crystal  space group  case  theory  remark  result
cubic Al₃Sc  Pm-3m, cubic  suspended (111)-oriented film, 3.07 nm in thickness,, slab of 13 atomic layers, ordered O adlayer (3.5 atoms/nm²) on the top surface  RPBE on rescaled r²SCAN geometries  this method missed its lab check on elements' work functions  work function Φ averaged over both faces 4.14 eV
Al/Cu-terminated θ-CuAl₂(101) slab with adsorbed NO  -  1.41 nm² surface supercell  rev-vdW-DF2  the surface itself rearranges; at best metastable in rev-vdW-DF2  work function at a coverage of 2.8 per nm² 4.76 eV; adsorbate Bader charge, averaged over the adlayer, at 2.8 adsorbates/nm² -2.48 e; work function at a coverage of 7.1 per nm² 5.28 eV; adsorbate Bader charge, averaged over the adlayer, at 7.1 adsorbates/nm² -2.16 e; work function at a coverage of 8.5 per nm² 5.78 eV; adsorbate Bader charge, averaged over the adlayer, at 8.5 adsorbates/nm² -1.87 e
H/D0_23-ZrAl₃(110) (Al-terminated), with H as atoms  -  1.47 nm² surface supercell  rev-vdW-DF2  lies above a mixture of thinner and denser layers in rev-vdW-DF2  work function at a coverage of 10.2 per nm² 4.68 eV; adsorbate Bader charge, averaged over the adlayer, at 10.2 adsorbates/nm² -0.77 e; work function at a coverage of 14.3 per nm² 4.84 eV; adsorbate Bader charge, averaged over the adlayer, at 14.3 adsorbates/nm² -0.76 e; work function at a coverage of 16.3 per nm² 4.98 eV; adsorbate Bader charge, averaged over the adlayer, at 16.3 adsorbates/nm² -0.76 e
initially bare ZrN(100), after adsorbing 4.8 S per nm²  -  0.84 nm² cell  rev-vdW-DF2//r²SCAN+rVV10  a rebuilt layer, which a real surface needn't reach  electronic work function 5.38 eV; ΔΦ relative to the unmodified surface 2.65 eV
I-adsorbed Nb(110) (θ = 9.8 I/nm², initially adsorbate-free surface)  -  surface unit cell of 0.92 nm²  RPBE//r²SCAN+rVV10  a rebuilt layer, which a real surface needn't reach; r2SCAN+rVV10 missed its lab check on level shifts  electronic work function 4.89 eV; ΔΦ relative to the unmodified surface 0.50 eV
O-adsorbed Au(111) (θ = 20.6 O/nm², initially adsorbate-free surface)  -  surface unit cell of 0.87 nm²  r²SCAN+rVV10  a rebuilt layer, which a real surface needn't reach; this method missed its lab check on level shifts  electronic work function 6.97 eV; ΔΦ relative to the unmodified surface 1.70 eV
cubic Ag  Fm-3m, cubic  freestanding [110]-oriented nanowire, 2.29 nm in diameter,, periodic cell containing 69 atoms  PBEsol on rescaled r²SCAN geometries  this method missed its lab check on elements' work functions  workfunction ϕ 4.41 eV
tetragonal Pt₂Si  I4/mmm, tetragonal  freestanding [100]-oriented nanowire, 0.45 nm in diameter,, 4 atoms per unit cell, composition Pt₂Si₂  r²SCAN  this method missed its lab check on elements' work functions; counted from a Fermi level inside its gap  workfunction ϕ 5.12 eV
cubic TaC  Fm-3m, cubic  freestanding [110]-oriented nanowire, 0.42 nm in diameter,, 4 atoms per unit cell, composition Ta₂C₂  r²SCAN  this method missed its lab check on elements' work functions; magnetic here, unlike the bulk, perhaps spuriously; counted from a Fermi level inside its gap  workfunction ϕ 4.20 eV
cubic HfN  Fm-3m, cubic  suspended (100)-oriented film, 0.23 nm in thickness,, 1-atom-thick layer  r²SCAN  this method missed its lab check on elements' work functions; magnetic here, unlike the bulk, perhaps spuriously  workfunction ϕ 3.79 eV
cubic TaN  Fm-3m, cubic  suspended (110)-oriented film, 1.09 nm in thickness,, thickness of 7 atomic planes  PBEsol on rescaled r²SCAN geometries  this method missed its lab check on elements' work functions  workfunction ϕ 4.17 eV
F-adsorbed Rh(111) (θ = 1.3 F/nm², initially adsorbate-free surface)  -  surface unit cell of 0.75 nm²  RPBE//r²SCAN+rVV10  its electronic state is in doubt; r2SCAN+rVV10 missed its lab check on level shifts; r2SCAN+rVV10's magnetism here may be an artefact  electronic work function 5.19 eV; ΔΦ relative to the unmodified surface 0.20 eV